{"compound": "AuZn₃ intermetallic", "space_group": "Pm-3n", "method": "DFT (r2SCAN)", "transport spin polarization (negative if minority spins dominate) [%]": 0.00, "smallest principal value of the plasma frequency tensor [eV]": 4.73, "maximum plasma frequency over all directions [eV]": 4.73, "resistivity–MFP product [10⁻¹⁶ Ω m²]": 17.1, "(ρλ)_min (best transport axis) [10⁻¹⁶ Ω m²]": 17.1, "ρλ figure of merit along the least favorable axis [10⁻¹⁶ Ω m²]": 17.1}
{"compound": "Pd2InGa", "space_group": "P63/mmc", "method": "DFT (r2SCAN)", "transport spin polarization (negative if minority spins dominate) [%]": 0.00, "smallest principal value of the plasma frequency tensor [eV]": 4.24, "maximum plasma frequency over all directions [eV]": 6.73, "resistivity–MFP product [10⁻¹⁶ Ω m²]": 13.4, "(ρλ)_min (best transport axis) [10⁻¹⁶ Ω m²]": 10.8, "ρλ figure of merit along the least favorable axis [10⁻¹⁶ Ω m²]": 25.6}
{"compound": "Ag₃In₂ intermetallic", "space_group": "P-3m1", "method": "DFT (r2SCAN)", "transport spin polarization (negative if minority spins dominate) [%]": 0.00, "smallest principal value of the plasma frequency tensor [eV]": 6.30, "maximum plasma frequency over all directions [eV]": 6.59, "resistivity–MFP product [10⁻¹⁶ Ω m²]": 13.9, "(ρλ)_min (best transport axis) [10⁻¹⁶ Ω m²]": 13.7, "ρλ figure of merit along the least favorable axis [10⁻¹⁶ Ω m²]": 14.5}
{"compound": "thallium lead selenide TlPb₄Se₅", "space_group": "I4/m", "method": "DFT (r2SCAN)", "transport spin polarization (negative if minority spins dominate) [%]": 0.00, "smallest principal value of the plasma frequency tensor [eV]": 2.14, "maximum plasma frequency over all directions [eV]": 2.51, "resistivity–MFP product [10⁻¹⁶ Ω m²]": 47.7, "(ρλ)_min (best transport axis) [10⁻¹⁶ Ω m²]": 40.6, "ρλ figure of merit along the least favorable axis [10⁻¹⁶ Ω m²]": 52.2}